Computed values

crystal; symmetry; case; method; result
Cs4TeSeS4; Cm; -; r²SCAN; average volume per atom 36.6 A^3/atom
ordered Sn0.25Si0.25Ge0.5; Pmm2; -1.6% [100] uniaxial strain; HSE; "E_strained − E_unstrained 2.517 meV/atom; σ_uniaxial (tensile > 0) -2.064 GPa"